[r²SCAN+rVV10//rev-vdW-DF2] formation of 2 NH₂* from N₂H₄* on Ru(0001) with acac preadsorbed at an areal density of 1.9 nm⁻², 1.59 nm² cell, acac: acetylacetonate (remark: the same calculation in rev-vdW-DF2 missed its lab check on clean surfaces' barriers; the clean surface's cell may differ in width): transition-state destabilization relative to the clean surface, both energies referenced to the gas (positive = less stable) = -0.24 eV